First-principles data

W3Te2Se4 (P-6m2) / r²SCAN+rVV10 / energy above the hull (EAH) 50 meV per atom / cohesion energy 4.95 eV/atom / calculated density 9.05 g/cm3 / formation energy with SOC -0.371 eV/atom